Simulation summary

Task: estimate the r²SCAN result for Al$_{12}$Zn$_2$CdNi$_3$ (P4/mmm, #123) (spin-orbit: if heavy).
Answer: ρ$_{ph}$(300 K) along the best-conducting direction (r2SCAN, SOC-corrected where applicable) 6.05 micro-ohm cm, r2SCAN electrical resistivity anisotropy ratio (max/min, including any SOC correction) 2.56, phonon-limited resistivity at 77 K from the Ziman formula (r2SCAN, including any spin-orbit correction) 0.80 micro-ohm cm, temperature coefficient of the phonon-limited resistivity at room temperature (r2SCAN, with any spin-orbit correction) 0.396 % per K, r2SCAN Drude scattering time τ of electrons at room temperature, including any SOC correction 17.1 fs and r2SCAN plasma energy including any spin-orbit correction 6.13 eV

Task: estimate the r²SCAN result for V-phase AlSc$_2$Si$_2$ (spin-orbit: if heavy).
Answer: ρ$_{ph}$(300 K) along the best-conducting direction (r2SCAN, SOC-corrected where applicable) 23.84 micro-ohm cm, r2SCAN electrical resistivity anisotropy ratio (max/min, including any SOC correction) 1.20, phonon-limited resistivity at 77 K from the Ziman formula (r2SCAN, including any spin-orbit correction) 2.36 micro-ohm cm, temperature coefficient of the phonon-limited resistivity at room temperature (r2SCAN, with any spin-orbit correction) 0.408 % per K, r2SCAN Drude scattering time τ of electrons at room temperature, including any SOC correction 16.5 fs and r2SCAN plasma energy including any spin-orbit correction 3.33 eV

Q: What does r²SCAN give for Al$_3$Sc (R$\bar{3}$m, #166)?
A: The ρ$_{ph}$(300 K) along the best-conducting direction (r2SCAN, SOC-corrected where applicable) is 16.50 micro-ohm cm.

Q: What does r²SCAN give for Al$_2$Ga$_2$Li$_5$ (P$\bar{3}$m1, #164) (spin-orbit: if heavy)?
A: The ρ$_{ph}$(300 K) along the best-conducting direction (r2SCAN, SOC-corrected where applicable) is 10.85 micro-ohm cm, the r2SCAN electrical resistivity anisotropy ratio (max/min, including any SOC correction) is 1.11, the phonon-limited resistivity at 77 K from the Ziman formula (r2SCAN, including any spin-orbit correction) is 1.43 micro-ohm cm, the temperature coefficient of the phonon-limited resistivity at room temperature (r2SCAN, with any spin-orbit correction) is 0.391 % per K, the r2SCAN Drude scattering time τ of electrons at room temperature, including any SOC correction is 18.9 fs and the r2SCAN plasma energy including any spin-orbit correction is 4.71 eV.

Task: estimate the r²SCAN result for ScYCa$_4$N$_4$ (P3m1, #156).
Answer: ρ$_{ph}$(300 K) along the best-conducting direction (r2SCAN, SOC-corrected where applicable) 5.77 micro-ohm cm and density × phonon-limited electrical resistivity at room temperature 26.5 μΩ cm g/cm³

Q: What does r²SCAN give for Nb5Mo3 (Im-3m) (spin-orbit: if heavy)?
A: The ρ$_{ph}$(300 K) along the best-conducting direction (r2SCAN, SOC-corrected where applicable) is 8.04 micro-ohm cm, the r2SCAN electrical resistivity anisotropy ratio (max/min, including any SOC correction) is 1.00, the phonon-limited resistivity at 77 K from the Ziman formula (r2SCAN, including any spin-orbit correction) is 1.08 micro-ohm cm, the temperature coefficient of the phonon-limited resistivity at room temperature (r2SCAN, with any spin-orbit correction) is 0.370 % per K, the r2SCAN Drude scattering time τ of electrons at room temperature, including any SOC correction is 9.1 fs and the r2SCAN plasma energy including any spin-orbit correction is 8.16 eV.

Task: estimate the r²SCAN result for 3R-CaSi$_2$ (R$\bar{3}$m, #166) (spin-orbit: if heavy).
Answer: ρ$_{ph}$(300 K) along the best-conducting direction (r2SCAN, SOC-corrected where applicable) 31.87 micro-ohm cm, r2SCAN electrical resistivity anisotropy ratio (max/min, including any SOC correction) 1.49, phonon-limited resistivity at 77 K from the Ziman formula (r2SCAN, including any spin-orbit correction) 3.44 micro-ohm cm, temperature coefficient of the phonon-limited resistivity at room temperature (r2SCAN, with any spin-orbit correction) 0.409 % per K, Drude relaxation time at room temperature 27.7 fs and intraband plasma energy at the r2SCAN level 2.08 eV

Task: estimate the r²SCAN result for NbVTc2 (Fm-3m) (spin-orbit: if heavy).
Answer: ρ$_{ph}$(300 K) along the best-conducting direction (r2SCAN, SOC-corrected where applicable) 9.81 micro-ohm cm, r2SCAN electrical resistivity anisotropy ratio (max/min, including any SOC correction) 1.00, phonon-limited resistivity at 77 K from the Ziman formula (r2SCAN, including any spin-orbit correction) 1.01 micro-ohm cm, temperature coefficient of the phonon-limited resistivity at room temperature (r2SCAN, with any spin-orbit correction) 0.386 % per K, r2SCAN Drude scattering time τ of electrons at room temperature, including any SOC correction 23.1 fs and r2SCAN plasma energy including any spin-orbit correction 4.65 eV

Q: What does r²SCAN give for Co$_3$Ge$_2$Si (P$\bar{6}$, #174) (spin-orbit: if heavy)?
A: The ρ$_{ph}$(300 K) along the best-conducting direction (r2SCAN, SOC-corrected where applicable) is 2.57 micro-ohm cm, the r2SCAN electrical resistivity anisotropy ratio (max/min, including any SOC correction) is 24.15, the phonon-limited resistivity at 77 K from the Ziman formula (r2SCAN, including any spin-orbit correction) is 0.94 micro-ohm cm, the temperature coefficient of the phonon-limited resistivity at room temperature (r2SCAN, with any spin-orbit correction) is 0.378 % per K, the r2SCAN Drude scattering time τ of electrons at room temperature, including any SOC correction is 26.2 fs and the r2SCAN plasma energy including any spin-orbit correction is 5.12 eV.

Task: estimate the r²SCAN result for NiY$_2$S (Cmcm, #63).
Answer: ρ$_{ph}$(300 K) along the best-conducting direction (r2SCAN, SOC-corrected where applicable) 38.09 micro-ohm cm

Q: What does r²SCAN give for Li2PdSi (R-3m)?
A: The ρ$_{ph}$(300 K) along the best-conducting direction (r2SCAN, SOC-corrected where applicable) is 12.32 micro-ohm cm.

Q: What does r²SCAN give for NbZrSe$_2$ (P$\bar{6}$m2, #187) (spin-orbit: if heavy)?
A: The ρ$_{ph}$(300 K) along the best-conducting direction (r2SCAN, SOC-corrected where applicable) is 28.49 micro-ohm cm, the r2SCAN electrical resistivity anisotropy ratio (max/min, including any SOC correction) is 1.43, the phonon-limited resistivity at 77 K from the Ziman formula (r2SCAN, including any spin-orbit correction) is 6.25 micro-ohm cm, the temperature coefficient of the phonon-limited resistivity at room temperature (r2SCAN, with any spin-orbit correction) is 0.356 % per K, the r2SCAN Drude scattering time τ of electrons at room temperature, including any SOC correction is 8.2 fs and the r2SCAN plasma energy including any spin-orbit correction is 4.09 eV.

Task: estimate the r²SCAN result for CuBa (P6$_3$/mmc, #194) (spin-orbit: if heavy).
Answer: ρ$_{ph}$(300 K) along the best-conducting direction (r2SCAN, SOC-corrected where applicable) 31.49 micro-ohm cm, r2SCAN electrical resistivity anisotropy ratio (max/min, including any SOC correction) 1.06, phonon-limited resistivity at 77 K from the Ziman formula (r2SCAN, including any spin-orbit correction) 6.84 micro-ohm cm, temperature coefficient of the phonon-limited resistivity at room temperature (r2SCAN, with any spin-orbit correction) 0.343 % per K, r2SCAN Drude scattering time τ of electrons at room temperature, including any SOC correction 21.2 fs and intraband plasma energy at the r2SCAN level 2.68 eV

Task: estimate the r²SCAN result for TiSiAs (P4/nmm, #129) (spin-orbit: if heavy).
Answer: ρ$_{ph}$(300 K) along the best-conducting direction (r2SCAN, SOC-corrected where applicable) 16.45 micro-ohm cm, r2SCAN electrical resistivity anisotropy ratio (max/min, including any SOC correction) 4.66, phonon-limited resistivity at 77 K from the Ziman formula (r2SCAN, including any spin-orbit correction) 2.58 micro-ohm cm, temperature coefficient of the phonon-limited resistivity at room temperature (r2SCAN, with any spin-orbit correction) 0.389 % per K, Drude relaxation time at room temperature 10.1 fs and intraband plasma energy at the r2SCAN level 4.66 eV

Task: estimate the r²SCAN result for Ni$_2$YCaH$_6$ (Fm$\bar{3}$m, #225) (spin-orbit: if heavy).
Answer: ρ$_{ph}$(300 K) along the best-conducting direction (r2SCAN, SOC-corrected where applicable) 10.76 micro-ohm cm, r2SCAN electrical resistivity anisotropy ratio (max/min, including any SOC correction) 1.00, phonon-limited resistivity at 77 K from the Ziman formula (r2SCAN, including any spin-orbit correction) 1.14 micro-ohm cm, temperature coefficient of the phonon-limited resistivity at room temperature (r2SCAN, with any spin-orbit correction) 0.550 % per K, r2SCAN Drude scattering time τ of electrons at room temperature, including any SOC correction 28.5 fs and r2SCAN plasma energy including any spin-orbit correction 3.99 eV

Task: estimate the r²SCAN result for Sc$_5$Si$_2$S$_3$ (C2/m, #12) (spin-orbit: if heavy).
Answer: ρ$_{ph}$(300 K) along the best-conducting direction (r2SCAN, SOC-corrected where applicable) 18.02 micro-ohm cm, r2SCAN electrical resistivity anisotropy ratio (max/min, including any SOC correction) 1.20, phonon-limited resistivity at 77 K from the Ziman formula (r2SCAN, including any spin-orbit correction) 1.62 micro-ohm cm, temperature coefficient of the phonon-limited resistivity at room temperature (r2SCAN, with any spin-orbit correction) 0.409 % per K, r2SCAN Drude scattering time τ of electrons at room temperature, including any SOC correction 22.7 fs and intraband plasma energy at the r2SCAN level 3.35 eV

Q: What does r²SCAN give for AlCu$_2$Li (Fm$\bar{3}$m, #225) (spin-orbit: if heavy)?
A: The ρ$_{ph}$(300 K) along the best-conducting direction (r2SCAN, SOC-corrected where applicable) is 4.25 micro-ohm cm, the r2SCAN electrical resistivity anisotropy ratio (max/min, including any SOC correction) is 1.00, the phonon-limited resistivity at 77 K from the Ziman formula (r2SCAN, including any spin-orbit correction) is 0.64 micro-ohm cm, the temperature coefficient of the phonon-limited resistivity at room temperature (r2SCAN, with any spin-orbit correction) is 0.378 % per K, the r2SCAN Drude scattering time τ of electrons at room temperature, including any SOC correction is 15.1 fs and the r2SCAN plasma energy including any spin-orbit correction is 8.74 eV.

Task: estimate the r²SCAN result for CuYSi (P6$_3$/mmc, #194) (spin-orbit: if heavy).
Answer: ρ$_{ph}$(300 K) along the best-conducting direction (r2SCAN, SOC-corrected where applicable) 37.00 micro-ohm cm, r2SCAN electrical resistivity anisotropy ratio (max/min, including any SOC correction) 2.47, phonon-limited resistivity at 77 K from the Ziman formula (r2SCAN, including any spin-orbit correction) 6.23 micro-ohm cm, temperature coefficient of the phonon-limited resistivity at room temperature (r2SCAN, with any spin-orbit correction) 0.375 % per K, r2SCAN Drude scattering time τ of electrons at room temperature, including any SOC correction 13.1 fs and r2SCAN plasma energy including any spin-orbit correction 2.84 eV

Q: What does r²SCAN give for V$_4$C$_3$ (R$\bar{3}$m, #166) (spin-orbit: if heavy)?
A: The ρ$_{ph}$(300 K) along the best-conducting direction (r2SCAN, SOC-corrected where applicable) is 28.08 micro-ohm cm, the r2SCAN electrical resistivity anisotropy ratio (max/min, including any SOC correction) is 1.89, the phonon-limited resistivity at 77 K from the Ziman formula (r2SCAN, including any spin-orbit correction) is 1.82 micro-ohm cm, the temperature coefficient of the phonon-limited resistivity at room temperature is 0.464 % per K, the r2SCAN Drude scattering time τ of electrons at room temperature, including any SOC correction is 14.1 fs and the r2SCAN plasma energy including any spin-orbit correction is 3.22 eV.

Q: What does r²SCAN give for TcCr$_3$B$_8$ (Pm, #6) (spin-orbit: if heavy)?
A: The ρ$_{ph}$(300 K) along the best-conducting direction (r2SCAN, SOC-corrected where applicable) is 10.71 micro-ohm cm, the r2SCAN electrical resistivity anisotropy ratio (max/min, including any SOC correction) is 1.62, the phonon-limited resistivity at 77 K from the Ziman formula (r2SCAN, including any spin-orbit correction) is 0.75 micro-ohm cm, the temperature coefficient of the phonon-limited resistivity at room temperature (r2SCAN, with any spin-orbit correction) is 0.457 % per K, the r2SCAN Drude scattering time τ of electrons at room temperature, including any SOC correction is 16.9 fs and the r2SCAN plasma energy including any spin-orbit correction is 4.49 eV.

Task: estimate the r²SCAN result for Nb$_4$As$_3$Se (P$\bar{6}$m2, #187) (spin-orbit: if heavy).
Answer: ρ$_{ph}$(300 K) along the best-conducting direction (r2SCAN, SOC-corrected where applicable) 18.79 micro-ohm cm, r2SCAN electrical resistivity anisotropy ratio (max/min, including any SOC correction) 1.55, phonon contribution to the electrical resistivity at 77 K (Ziman formula) 3.02 micro-ohm cm, temperature coefficient of the phonon-limited resistivity at room temperature (r2SCAN, with any spin-orbit correction) 0.377 % per K, r2SCAN Drude scattering time τ of electrons at room temperature, including any SOC correction 22.2 fs and r2SCAN plasma energy including any spin-orbit correction 2.99 eV

Task: estimate the r²SCAN result for Al$_4$CuTiScSi (Pmm2, #25) (spin-orbit: if heavy).
Answer: ρ$_{ph}$(300 K) along the best-conducting direction (r2SCAN, SOC-corrected where applicable) 8.42 micro-ohm cm, r2SCAN electrical resistivity anisotropy ratio (max/min, including any SOC correction) 1.95, phonon-limited resistivity at 77 K from the Ziman formula (r2SCAN, including any spin-orbit correction) 1.06 micro-ohm cm, temperature coefficient of the phonon-limited resistivity at room temperature (r2SCAN, with any spin-orbit correction) 0.398 % per K, r2SCAN Drude scattering time τ of electrons at room temperature, including any SOC correction 19.7 fs and r2SCAN plasma energy including any spin-orbit correction 4.83 eV

Task: estimate the r²SCAN result for Sc$_3$CS$_2$ (C2/m, #12) (spin-orbit: if heavy).
Answer: ρ$_{ph}$(300 K) along the best-conducting direction (r2SCAN, SOC-corrected where applicable) 18.85 micro-ohm cm, r2SCAN electrical resistivity anisotropy ratio (max/min, including any SOC correction) 1.42, phonon-limited resistivity at 77 K from the Ziman formula (r2SCAN, including any spin-orbit correction) 1.56 micro-ohm cm, temperature coefficient of the phonon-limited resistivity at room temperature 0.434 % per K, r2SCAN Drude scattering time τ of electrons at room temperature, including any SOC correction 14.5 fs and r2SCAN plasma energy including any spin-orbit correction 4.00 eV

Q: What does r²SCAN give for SrAl3Si (I4mm) (spin-orbit: if heavy)?
A: The ρ$_{ph}$(300 K) along the best-conducting direction (r2SCAN, SOC-corrected where applicable) is 15.76 micro-ohm cm, the r2SCAN electrical resistivity anisotropy ratio (max/min, including any SOC correction) is 3.76, the phonon contribution to the electrical resistivity at 77 K (Ziman formula) is 3.02 micro-ohm cm, the temperature coefficient of the phonon-limited resistivity at room temperature (r2SCAN, with any spin-orbit correction) is 0.375 % per K, the r2SCAN Drude scattering time τ of electrons at room temperature, including any SOC correction is 8.8 fs and the r2SCAN plasma energy including any spin-orbit correction is 5.16 eV.

Task: estimate the r²SCAN result for Zr2BS (P63/mmc) (spin-orbit: if heavy).
Answer: ρ$_{ph}$(300 K) along the best-conducting direction (r2SCAN, SOC-corrected where applicable) 19.60 micro-ohm cm, r2SCAN electrical resistivity anisotropy ratio (max/min, including any SOC correction) 8.00, phonon-limited resistivity at 77 K from the Ziman formula (r2SCAN, including any spin-orbit correction) 2.78 micro-ohm cm, temperature coefficient of the phonon-limited resistivity at room temperature (r2SCAN, with any spin-orbit correction) 0.423 % per K, r2SCAN Drude scattering time τ of electrons at room temperature, including any SOC correction 10.7 fs and r2SCAN plasma energy including any spin-orbit correction 4.07 eV

Task: estimate the r²SCAN result for BeSc$_3$B$_5$ (P$\bar{6}$2m, #189) (spin-orbit: if heavy).
Answer: ρ$_{ph}$(300 K) along the best-conducting direction (r2SCAN, SOC-corrected where applicable) 12.63 micro-ohm cm, r2SCAN electrical resistivity anisotropy ratio (max/min, including any SOC correction) 1.15, phonon-limited resistivity at 77 K from the Ziman formula (r2SCAN, including any spin-orbit correction) 0.47 micro-ohm cm, temperature coefficient of the phonon-limited resistivity at room temperature 0.534 % per K, r2SCAN Drude scattering time τ of electrons at room temperature, including any SOC correction 16.6 fs and r2SCAN plasma energy including any spin-orbit correction 4.62 eV

Task: estimate the r²SCAN result for TiMgSc$_2$B$_4$N$_2$ (R3m, #160).
Answer: ρ$_{ph}$(300 K) along the best-conducting direction (r2SCAN, SOC-corrected where applicable) 22.20 micro-ohm cm

Q: What does r²SCAN give for Zr$_3$O (P6$_3$22, #182)?
A: The ρ$_{ph}$(300 K) along the best-conducting direction (r2SCAN, SOC-corrected where applicable) is 64.64 micro-ohm cm.

Task: estimate the r²SCAN result for Mg3Al2B8O (R-3m) (spin-orbit: if heavy).
Answer: ρ$_{ph}$(300 K) along the best-conducting direction (r2SCAN, SOC-corrected where applicable) 3.58 micro-ohm cm, r2SCAN electrical resistivity anisotropy ratio (max/min, including any SOC correction) 379.81, phonon contribution to the electrical resistivity at 77 K (Ziman formula) 0.10 micro-ohm cm, temperature coefficient of the phonon-limited resistivity at room temperature (r2SCAN, with any spin-orbit correction) 0.620 % per K, r2SCAN Drude scattering time τ of electrons at room temperature, including any SOC correction 47.3 fs and r2SCAN plasma energy including any spin-orbit correction 4.39 eV

Q: What does r²SCAN give for YCaH$_4$ (P4/mmm, #123) (spin-orbit: if heavy)?
A: The ρ$_{ph}$(300 K) along the best-conducting direction (r2SCAN, SOC-corrected where applicable) is 25.22 micro-ohm cm, the r2SCAN electrical resistivity anisotropy ratio (max/min, including any SOC correction) is 1.21, the phonon contribution to the electrical resistivity at 77 K (Ziman formula) is 3.97 micro-ohm cm, the temperature coefficient of the phonon-limited resistivity at room temperature (r2SCAN, with any spin-orbit correction) is 0.425 % per K, the r2SCAN Drude scattering time τ of electrons at room temperature, including any SOC correction is 12.2 fs and the r2SCAN plasma energy including any spin-orbit correction is 3.76 eV.

Q: What does r²SCAN give for Ti$_2$B$_2$C (R$\bar{3}$m, #166) (spin-orbit: if heavy)?
A: The ρ$_{ph}$(300 K) along the best-conducting direction (r2SCAN, SOC-corrected where applicable) is 6.40 micro-ohm cm, the r2SCAN electrical resistivity anisotropy ratio (max/min, including any SOC correction) is 1.05, the phonon-limited resistivity at 77 K from the Ziman formula (r2SCAN, including any spin-orbit correction) is 0.17 micro-ohm cm, the temperature coefficient of the phonon-limited resistivity at room temperature (r2SCAN, with any spin-orbit correction) is 0.564 % per K, the r2SCAN Drude scattering time τ of electrons at room temperature, including any SOC correction is 51.2 fs and the r2SCAN plasma energy including any spin-orbit correction is 3.80 eV.

Task: estimate the r²SCAN result for InZr$_2$C (R$\bar{3}$m, #166) (spin-orbit: if heavy).
Answer: ρ$_{ph}$(300 K) along the best-conducting direction (r2SCAN, SOC-corrected where applicable) 11.74 micro-ohm cm, r2SCAN electrical resistivity anisotropy ratio (max/min, including any SOC correction) 3.96, phonon-limited resistivity at 77 K from the Ziman formula (r2SCAN, including any spin-orbit correction) 2.11 micro-ohm cm, temperature coefficient of the phonon-limited resistivity at room temperature (r2SCAN, with any spin-orbit correction) 0.397 % per K, r2SCAN Drude scattering time τ of electrons at room temperature, including any SOC correction 19.5 fs and intraband plasma energy at the r2SCAN level 4.01 eV